Simulation summary

| Crystal | Symmetry | Case | Functional | Average O–Al bond length over 2 bonds to the defect O [Å] |
|---|---|---|---|---|
| wurtzite AlN | P63mc | O on N's site next to Ti on Al's site, charge -1, C1 symmetry | RPBE at r²SCAN's lattice | 1.837 |